Calculated properties

Cs3AuBr2 in I4/mmm, no. 139 / GGA-PBEsol (remark: without LO-TO splitting) / top zone-centre optical mode 75 cm⁻¹